Relaxed structures from a DFT study of the etch step (*Ge)GeH(OH)2 + HCl(g) → *GeH + GeHCl(OH)2(g) (HCl breaking the last Ge-Ge back bond) on Ge(111), with one H on each top Ge atom

They can include metastable forms, forms that only their symmetry keeps from distorting, and reference structures, such as a clean host or a free molecule. Many lattices were held, and may come from another functional. Learned potentials proposed many of the starting structures, and made any amorphous part.

A slab (1 Cl, 55 Ge, 21 H and 2 O atoms), relaxed in r2SCAN+rVV10 with the first 27 atoms held:
79
Lattice="11.9997 0 0 -5.9999 10.3921 0 0 0 27.5" pbc="T T F"
H 0 0 6
H 4 0 6
H 8 0 6
H -2 3.464 6
H 2 3.464 6
H 6 3.464 6
H -4 6.928 6
H 0 6.928 6
H 4 6.928 6
Ge 0 0 7.541
Ge 4 0 7.541
Ge 8 0 7.541
Ge -2 3.464 7.541
Ge 2 3.464 7.541
Ge 6 3.464 7.541
Ge -4 6.928 7.541
Ge 0 6.928 7.541
Ge 4 6.928 7.541
Ge 0 2.309 8.358
Ge 4 2.309 8.358
Ge 8 2.309 8.358
Ge -2 5.773 8.358
Ge 2 5.773 8.358
Ge 6 5.773 8.358
Ge -4 9.237 8.358
Ge 0 9.237 8.358
Ge 4 9.237 8.358
Ge -0.002 2.307 10.797
Ge 4.003 2.301 10.793
Ge 8.002 2.311 10.798
Ge -2.003 5.77 10.795
Ge 2.002 5.771 10.796
Ge 6.005 5.77 10.797
Ge -3.998 9.235 10.794
Ge 0 9.235 10.79
Ge 4.002 9.24 10.798
Ge 6.005 1.149 11.609
Ge 2.002 1.152 11.612
Ge 10 1.154 11.629
Ge 0.001 4.616 11.61
Ge 4.005 4.61 11.609
Ge 8.002 4.617 11.631
Ge -1.997 8.08 11.608
Ge 2.001 8.082 11.605
Ge 6.003 8.08 11.611
Ge 6.006 1.154 14.048
Ge -2.004 8.079 14.049
Ge 1.997 8.087 14.047
Ge 2.013 1.142 14.057
Ge 9.994 1.157 14.076
Ge -0.006 4.621 14.054
Ge 4.018 4.614 14.053
Ge 8 4.622 14.078
Ge 6.005 8.071 14.055
Ge 2.004 3.463 14.813
Ge 0.002 6.93 14.838
Ge 3.991 6.926 14.83
Ge -5.995 10.386 14.83
Ge -1.983 10.384 14.844
Ge -1.998 3.466 14.861
Ge 6.009 3.453 14.859
Ge -3.994 6.929 14.865
Ge 1.998 10.388 14.86
H 6.014 3.406 16.401
H -1.988 3.476 16.41
H 1.986 3.469 16.378
H 0.007 6.928 16.388
H -3.973 6.952 16.409
H -5.964 10.39 16.387
H -1.983 10.386 16.395
H 1.992 10.378 16.406
Ge 4.081 6.892 17.25
H 4.95 9.032 17.489
O 5.582 5.978 17.592
H 3.195 3.302 17.744
O 4.237 8.537 17.913
H 2.91 6.288 18.034
H 5.418 5.253 18.208
Cl 3.955 3.14 18.774

A slab (1 Cl, 55 Ge, 21 H and 2 O atoms), relaxed in r2SCAN+rVV10 with the first 27 atoms held:
79
Lattice="11.9997 0 0 -5.9999 10.3921 0 0 0 27.5" pbc="T T F"
H 0 0 6
H 4 0 6
H 8 0 6
H -2 3.464 6
H 2 3.464 6
H 6 3.464 6
H -4 6.928 6
H 0 6.928 6
H 4 6.928 6
Ge 0 0 7.541
Ge 4 0 7.541
Ge 8 0 7.541
Ge -2 3.464 7.541
Ge 2 3.464 7.541
Ge 6 3.464 7.541
Ge -4 6.928 7.541
Ge 0 6.928 7.541
Ge 4 6.928 7.541
Ge 0 2.309 8.358
Ge 4 2.309 8.358
Ge 8 2.309 8.358
Ge -2 5.773 8.358
Ge 2 5.773 8.358
Ge 6 5.773 8.358
Ge -4 9.237 8.358
Ge 0 9.237 8.358
Ge 4 9.237 8.358
Ge -0.002 2.31 10.794
Ge 4.003 2.307 10.792
Ge 8.004 2.311 10.795
Ge -2 5.773 10.792
Ge 2 5.772 10.795
Ge 6.004 5.778 10.8
Ge -4.004 9.235 10.798
Ge 0 9.235 10.792
Ge 4.005 9.239 10.801
Ge 2.001 1.155 11.604
Ge 6.005 1.151 11.603
Ge 10.001 1.155 11.623
Ge 0 4.618 11.611
Ge 4.004 4.617 11.606
Ge 8.004 4.62 11.616
Ge -2 8.081 11.608
Ge 2.003 8.083 11.609
Ge 5.999 8.083 11.643
Ge 6.006 1.145 14.041
Ge 2.007 1.155 14.043
Ge 4.008 4.612 14.047
Ge -2.003 8.078 14.049
Ge 10.006 1.158 14.067
Ge 0 4.617 14.054
Ge 8.003 4.619 14.061
Ge 2.001 8.079 14.052
Ge 6 8.085 14.099
Ge 6.007 3.448 14.829
Ge 2.007 3.463 14.832
Ge 0 6.926 14.834
Ge 3.994 6.915 14.84
Ge -1.994 10.388 14.83
Ge 2.007 10.388 14.842
Ge 0.013 0.013 14.85
Ge -1.997 3.466 14.853
Ge -3.993 6.925 14.862
H 0.036 0.067 16.396
H 6.009 3.406 16.375
H -1.991 3.469 16.404
H 2.016 3.463 16.383
H -3.957 6.925 16.412
H -0.003 6.924 16.386
H 3.952 6.884 16.382
H -1.995 10.389 16.382
H 1.994 10.388 16.392
O 5.601 8.464 18.082
H 6.528 8.71 18.185
Cl 6.041 5.296 18.54
H 3.646 7.045 19.152
Ge 5.155 7.156 19.164
O 5.856 7.529 20.74
H 6.239 6.746 21.15

A slab (1 Cl, 55 Ge, 21 H and 2 O atoms), relaxed in r2SCAN+rVV10 with the first 27 atoms held:
79
Lattice="11.9997 0 0 -5.9999 10.3921 0 0 0 27.5" pbc="T T F"
H 0 0 6
H 4 0 6
H 8 0 6
H -2 3.464 6
H 2 3.464 6
H 6 3.464 6
H -4 6.928 6
H 0 6.928 6
H 4 6.928 6
Ge 0 0 7.541
Ge 4 0 7.541
Ge 8 0 7.541
Ge -2 3.464 7.541
Ge 2 3.464 7.541
Ge 6 3.464 7.541
Ge -4 6.928 7.541
Ge 0 6.928 7.541
Ge 4 6.928 7.541
Ge 0 2.309 8.358
Ge 4 2.309 8.358
Ge 8 2.309 8.358
Ge -2 5.773 8.358
Ge 2 5.773 8.358
Ge 6 5.773 8.358
Ge -4 9.237 8.358
Ge 0 9.237 8.358
Ge 4 9.237 8.358
Ge 0.003 2.312 10.792
Ge 4 2.304 10.791
Ge 8 2.307 10.794
Ge -2.001 5.772 10.795
Ge 1.998 5.778 10.797
Ge 5.998 5.77 10.795
Ge -3.999 9.239 10.793
Ge -0.001 9.236 10.796
Ge 3.997 9.238 10.797
Ge 2.001 1.154 11.613
Ge 6 1.153 11.612
Ge 10.005 1.156 11.609
Ge 0.002 4.619 11.613
Ge 3.997 4.612 11.605
Ge 7.999 4.615 11.611
Ge -2.001 8.081 11.613
Ge 1.999 8.085 11.629
Ge 6 8.082 11.605
Ge 10.001 1.155 14.049
Ge 3.992 4.604 14.047
Ge 6.011 8.089 14.05
Ge 2.003 1.156 14.054
Ge 5.998 1.154 14.055
Ge 0.001 4.617 14.054
Ge 8 4.614 14.054
Ge -1.998 8.086 14.057
Ge 1.983 8.098 14.082
Ge 0.003 0.005 14.842
Ge -1.996 3.462 14.84
Ge 6.001 3.463 14.844
Ge -3.994 6.923 14.837
Ge 4.002 6.925 14.806
Ge 4 0.001 14.851
Ge 8.004 0.02 14.854
Ge 1.994 3.46 14.856
Ge -0.008 6.918 14.855
H 0.014 0.001 16.392
H 8.011 0.063 16.396
H -1.993 3.458 16.39
H 2.003 3.451 16.402
H 6 3.464 16.394
H -3.995 6.924 16.389
H -0.028 6.899 16.402
H -1.996 10.39 16.4
Ge 4.053 6.814 17.224
O 3.856 8.536 17.827
O 2.7 5.896 17.919
H 5.306 6.248 17.907
H 1.891 6.428 17.956
H 2.323 8.755 18.271
H 4.401 8.714 18.602
Cl 1.022 8.75 18.601

A slab (1 Cl, 55 Ge, 21 H and 2 O atoms), relaxed in r2SCAN+rVV10 with the first 27 atoms held:
79
Lattice="11.9997 0 0 -5.9999 10.3921 0 0 0 27.5" pbc="T T F"
H 0 0 6
H 4 0 6
H 8 0 6
H -2 3.464 6
H 2 3.464 6
H 6 3.464 6
H -4 6.928 6
H 0 6.928 6
H 4 6.928 6
Ge 0 0 7.541
Ge 4 0 7.541
Ge 8 0 7.541
Ge -2 3.464 7.541
Ge 2 3.464 7.541
Ge 6 3.464 7.541
Ge -4 6.928 7.541
Ge 0 6.928 7.541
Ge 4 6.928 7.541
Ge 0 2.309 8.358
Ge 4 2.309 8.358
Ge 8 2.309 8.358
Ge -2 5.773 8.358
Ge 2 5.773 8.358
Ge 6 5.773 8.358
Ge -4 9.237 8.358
Ge 0 9.237 8.358
Ge 4 9.237 8.358
Ge 0.003 2.311 10.793
Ge 4.001 2.311 10.795
Ge 7.999 2.309 10.795
Ge -2.001 5.772 10.796
Ge 2 5.775 10.798
Ge 6.001 5.769 10.795
Ge -3.995 9.242 10.791
Ge -0.004 9.237 10.792
Ge 3.997 9.239 10.794
Ge 2.003 1.157 11.615
Ge 6 1.152 11.613
Ge 10.004 1.156 11.609
Ge 0.002 4.617 11.613
Ge 4.001 4.619 11.621
Ge 8.002 4.616 11.619
Ge -2.001 8.081 11.613
Ge 1.996 8.085 11.613
Ge 6.005 8.084 11.591
Ge 10 1.156 14.049
Ge 6.015 8.095 14.026
Ge 2.012 1.16 14.058
Ge 6.001 1.154 14.055
Ge 0.001 4.619 14.055
Ge 4.005 4.607 14.07
Ge 7.999 4.61 14.065
Ge -1.995 8.084 14.055
Ge 1.976 8.097 14.058
Ge 0.007 0.007 14.829
Ge -1.993 3.461 14.846
Ge -3.998 6.926 14.831
Ge 4.001 6.943 14.782
Ge 8.004 0.01 14.852
Ge 1.996 3.466 14.857
Ge 6.005 3.455 14.864
Ge -0.006 6.918 14.857
Ge -1.993 10.389 14.852
H 8.019 0.011 16.398
H 6.012 3.428 16.408
H -1.987 3.454 16.396
H 1.998 3.454 16.406
H -4.008 6.945 16.385
H -0.024 6.906 16.4
H -5.991 10.379 16.381
H -1.992 10.386 16.401
Ge 4.14 7.017 17.191
O 5.292 5.801 17.816
O 2.58 6.353 17.843
H 4.404 8.363 17.894
H 6.125 6.19 18.102
H 1.556 7.556 18.329
H 2.767 5.752 18.576
Cl 0.815 8.606 18.679

A slab (1 Cl, 55 Ge, 21 H and 2 O atoms), relaxed in r2SCAN+rVV10 with the first 27 atoms held:
79
Lattice="11.9997 0 0 -5.9999 10.3921 0 0 0 27.5" pbc="T T F"
H 0 0 6
H 4 0 6
H 8 0 6
H -2 3.464 6
H 2 3.464 6
H 6 3.464 6
H -4 6.928 6
H 0 6.928 6
H 4 6.928 6
Ge 0 0 7.541
Ge 4 0 7.541
Ge 8 0 7.541
Ge -2 3.464 7.541
Ge 2 3.464 7.541
Ge 6 3.464 7.541
Ge -4 6.928 7.541
Ge 0 6.928 7.541
Ge 4 6.928 7.541
Ge 0 2.309 8.358
Ge 4 2.309 8.358
Ge 8 2.309 8.358
Ge -2 5.773 8.358
Ge 2 5.773 8.358
Ge 6 5.773 8.358
Ge -4 9.237 8.358
Ge 0 9.237 8.358
Ge 4 9.237 8.358
Ge 0.004 2.313 10.793
Ge 4 2.307 10.793
Ge 7.998 2.313 10.795
Ge -2.001 5.774 10.796
Ge 2 5.776 10.796
Ge 6.005 5.772 10.797
Ge -3.996 9.24 10.796
Ge -0.001 9.241 10.792
Ge 4.002 9.237 10.795
Ge 2.001 1.156 11.621
Ge 6.001 1.155 11.612
Ge 10.004 1.157 11.601
Ge 0.001 4.62 11.613
Ge 4.002 4.615 11.605
Ge 8.003 4.619 11.63
Ge -1.995 8.083 11.613
Ge 1.999 8.087 11.609
Ge 6.006 8.082 11.613
Ge 10 1.16 14.038
Ge 4.006 4.6 14.047
Ge 2.012 1.15 14.068
Ge 6.001 1.16 14.053
Ge 0.002 4.622 14.055
Ge 8.004 4.621 14.077
Ge -1.995 8.082 14.054
Ge 1.985 8.095 14.053
Ge 6.02 8.074 14.059
Ge 8.008 0.015 14.836
Ge -1.991 3.461 14.846
Ge 1.999 3.463 14.845
Ge 3.994 6.924 14.79
Ge 5.996 10.39 14.828
Ge 6.007 3.461 14.861
Ge -3.981 6.927 14.866
Ge 0.001 6.925 14.856
Ge -1.986 10.386 14.854
H 8.027 0.039 16.381
H -1.976 3.441 16.396
H 5.991 3.442 16.407
H 2.01 3.468 16.395
H -3.956 6.948 16.409
H 0.013 6.919 16.403
H -1.982 10.385 16.402
H 5.974 10.381 16.387
Ge 4.01 6.862 17.203
H 4.349 9.188 17.501
O 5.646 6.28 17.616
O 3.827 8.509 17.945
H 2.948 6.083 17.988
H 2.244 8.862 18.368
H 5.739 6.088 18.556
Cl 0.961 8.97 18.679

A slab (1 Cl, 55 Ge, 21 H and 2 O atoms), relaxed in r2SCAN+rVV10 with the first 27 atoms held:
79
Lattice="11.9997 0 0 -5.9999 10.3921 0 0 0 27.5" pbc="T T F"
H 0 0 6
H 4 0 6
H 8 0 6
H -2 3.464 6
H 2 3.464 6
H 6 3.464 6
H -4 6.928 6
H 0 6.928 6
H 4 6.928 6
Ge 0 0 7.541
Ge 4 0 7.541
Ge 8 0 7.541
Ge -2 3.464 7.541
Ge 2 3.464 7.541
Ge 6 3.464 7.541
Ge -4 6.928 7.541
Ge 0 6.928 7.541
Ge 4 6.928 7.541
Ge 0 2.309 8.358
Ge 4 2.309 8.358
Ge 8 2.309 8.358
Ge -2 5.773 8.358
Ge 2 5.773 8.358
Ge 6 5.773 8.358
Ge -4 9.237 8.358
Ge 0 9.237 8.358
Ge 4 9.237 8.358
Ge -0.002 2.307 10.795
Ge 4.003 2.306 10.79
Ge 8.004 2.31 10.797
Ge -2.001 5.775 10.794
Ge 2 5.772 10.795
Ge 6.006 5.777 10.798
Ge -4 9.235 10.794
Ge 0 9.237 10.79
Ge 4.006 9.238 10.798
Ge 2.003 1.154 11.604
Ge 6.005 1.152 11.608
Ge 10.002 1.152 11.627
Ge -0.001 4.617 11.609
Ge 4.004 4.615 11.601
Ge 8.004 4.618 11.62
Ge -1.997 8.084 11.612
Ge 2.002 8.083 11.602
Ge 6.005 8.083 11.629
Ge 2 1.138 14.046
Ge 6.008 1.151 14.047
Ge 4.015 4.612 14.044
Ge 1.996 8.088 14.043
Ge 10.004 1.152 14.074
Ge -0.011 4.623 14.052
Ge 8.005 4.625 14.064
Ge -2.006 8.084 14.054
Ge 6.006 8.085 14.077
Ge 4.01 0.002 14.838
Ge 2 3.46 14.795
Ge 6.015 3.457 14.841
Ge 0 6.932 14.836
Ge 3.991 6.922 14.818
Ge 0.005 0.002 14.867
Ge -2 3.463 14.855
Ge -3.996 6.927 14.866
Ge 2.004 10.389 14.855
H 0.045 0.028 16.41
H 4.009 0.008 16.389
H 6.024 3.434 16.387
H -1.988 3.474 16.404
H 1.982 3.467 16.364
H -3.972 6.931 16.411
H 0.008 6.929 16.386
H 1.988 10.378 16.402
Ge 4.043 6.88 17.233
H 3.138 3.223 17.621
O 4.308 8.586 17.684
O 5.505 6.028 17.81
H 2.826 6.3 17.985
H 5.277 5.148 18.139
Cl 3.928 3.082 18.638
H 4.639 8.66 18.587

A free molecule (1 Cl, 1 Ge, 3 H and 2 O atoms), relaxed in r2SCAN+rVV10:
7
pbc="F F F"
Ge -0.384 0.068 0.244
H -1.446 0.767 1.066
O 0.773 -0.621 1.367
H 1.581 -0.895 0.918
O 0.515 1.125 -0.846
H 0.241 1.007 -1.761
Cl -1.28 -1.451 -0.989
